CuB4O7 [Cmcm] was studied in r2SCAN+U, where its mean free path at which the normalized cumulative κ_ph reaches 0.5 at 300 K in r²SCAN+U BTE calculations equals 124.9 nm and its 4-phonon to total scattering rate ratio τ_4ph⁻¹/τ_tot⁻¹ for heat-carrying modes (phonon BTE, r2SCAN+U, 300 K) equals 3.8 %. LiNi3AlO5 [C2/m] was studied in r2SCAN+U, where its mean free path at which the normalized cumulative κ_ph reaches 0.5 at 300 K in r²SCAN+U BTE calculations equals 51.5 nm and its 4ph share of the scattering rate of heat-carrying phonons (r2SCAN+U, 300 K) equals 9.93 %. Within r2SCAN+U, Zn3MnFe8O16 [P-4m2] is found to have a mean free path at which the normalized cumulative κ_ph reaches 0.5 at 300 K in r²SCAN+U BTE calculations of 167.7 nm and a 4-phonon to total scattering rate ratio τ_4ph⁻¹/τ_tot⁻¹ for heat-carrying modes (phonon BTE, r2SCAN+U, 300 K) of 4.7 %. Mn2FeTaO6 [R3] was studied in r2SCAN+U, where its mean free path at which the normalized cumulative κ_ph reaches 0.5 at 300 K in r²SCAN+U BTE calculations equals 55.8 nm and its 4-phonon to total scattering rate ratio τ_4ph⁻¹/τ_tot⁻¹ for heat-carrying modes (phonon BTE, r2SCAN+U, 300 K) equals 5.6 %. orthorhombic YTiO3 was studied in r2SCAN+U, where its mean free path at which the normalized cumulative κ_ph reaches 0.5 at 300 K in r²SCAN+U BTE calculations equals 31.2 nm, its 4-phonon to total scattering rate ratio τ_4ph⁻¹/τ_tot⁻¹ for heat-carrying modes (phonon BTE, r2SCAN+U, 300 K) equals 5.7 % and its ratio of polycrystalline (50 nm grains) to single-crystal lattice thermal conductivity at 300 K in r2SCAN+U equals 61.3 %. ZnNi9O10 [P-1] was studied in r2SCAN+U, where its mean free path at which the normalized cumulative κ_ph reaches 0.5 at 300 K in r²SCAN+U BTE calculations equals 89.2 nm, its 4-phonon to total scattering rate ratio τ_4ph⁻¹/τ_tot⁻¹ for heat-carrying modes (phonon BTE, r2SCAN+U, 300 K) equals 5.9 % and its Δκ_lat/κ_lat on full isotopic enrichment of every element (r2SCAN+U, 300 K) equals 2.6 %. Within r2SCAN+U, K2Cu3Ge5O14 [P-1] is found to have a mean free path at which the normalized cumulative κ_ph reaches 0.5 at 300 K in r²SCAN+U BTE calculations of 19.2 nm and a 4-phonon to total scattering rate ratio τ_4ph⁻¹/τ_tot⁻¹ for heat-carrying modes (phonon BTE, r2SCAN+U, 300 K) of 17.3 %. Within r2SCAN+U, MnFe3O5 [Cmcm] is found to have a mean free path at which the normalized cumulative κ_ph reaches 0.5 at 300 K in r²SCAN+U BTE calculations of 16.1 nm and a 4-phonon to total scattering rate ratio τ_4ph⁻¹/τ_tot⁻¹ for heat-carrying modes (phonon BTE, r2SCAN+U, 300 K) of 9.3 %. Within r2SCAN+U, γ-Fe2WO6 is found to have a mean free path at which the normalized cumulative κ_ph reaches 0.5 at 300 K in r²SCAN+U BTE calculations of 41.7 nm and a 4-phonon to total scattering rate ratio τ_4ph⁻¹/τ_tot⁻¹ for heat-carrying modes (phonon BTE, r2SCAN+U, 300 K) of 6.0 %. MnPd3O6 [Cmmm] was studied in r2SCAN+U, where its mean free path at which the normalized cumulative κ_ph reaches 0.5 at 300 K in r²SCAN+U BTE calculations equals 104.1 nm and its 4-phonon to total scattering rate ratio τ_4ph⁻¹/τ_tot⁻¹ for heat-carrying modes (phonon BTE, r2SCAN+U, 300 K) equals 5.8 %. Within r2SCAN+U, TiVO3 [R3c] is found to have a mean free path at which the normalized cumulative κ_ph reaches 0.5 at 300 K in r²SCAN+U BTE calculations of 35.7 nm and a 4-phonon to total scattering rate ratio τ_4ph⁻¹/τ_tot⁻¹ for heat-carrying modes (phonon BTE, r2SCAN+U, 300 K) of 3.3 %. Within r2SCAN+U, Ca30FeVO32 [P4/mmm] is found to have a mean free path at which the normalized cumulative κ_ph reaches 0.5 at 300 K in r²SCAN+U BTE calculations of 332.0 nm and a 4-phonon to total scattering rate ratio τ_4ph⁻¹/τ_tot⁻¹ for heat-carrying modes (phonon BTE, r2SCAN+U, 300 K) of 5.8 %. Within r2SCAN+U, Cu2MoO5 [C2/m] is found to have a mean free path at which the normalized cumulative κ_ph reaches 0.5 at 300 K in r²SCAN+U BTE calculations of 10.1 nm, a 4-phonon to total scattering rate ratio τ_4ph⁻¹/τ_tot⁻¹ for heat-carrying modes (phonon BTE, r2SCAN+U, 300 K) of 26.0 % and a Δκ_lat/κ_lat on full isotopic enrichment of every element (r2SCAN+U, 300 K) of 0.33 %. Within r2SCAN+U, spinel CdMn2O4 is found to have a mean free path at which the normalized cumulative κ_ph reaches 0.5 at 300 K in r²SCAN+U BTE calculations of 30.9 nm and a 4-phonon to total scattering rate ratio τ_4ph⁻¹/τ_tot⁻¹ for heat-carrying modes (phonon BTE, r2SCAN+U, 300 K) of 5.5 %. Within r2SCAN+U, Ag2CuMnO4 [P2/m] is found to have a mean free path at which the normalized cumulative κ_ph reaches 0.5 at 300 K in r²SCAN+U BTE calculations of 20.3 nm and a 4-phonon to total scattering rate ratio τ_4ph⁻¹/τ_tot⁻¹ for heat-carrying modes (phonon BTE, r2SCAN+U, 300 K) of 20.0 %. LiNi2O4 [Imma] was studied in r2SCAN+U, where its mean free path at which the normalized cumulative κ_ph reaches 0.5 at 300 K in r²SCAN+U BTE calculations equals 88.6 nm and its 4-phonon to total scattering rate ratio τ_4ph⁻¹/τ_tot⁻¹ for heat-carrying modes (phonon BTE, r2SCAN+U, 300 K) equals 2.1 %.